r2SCAN+rVV10 run on ordered SnSb0.5As0.5 in R3m finished: energy of formation = 0.0 eV per atom
r2SCAN run on Sm3SbO7 in Cmcm finished: mean electron mass = 0.58 electron masses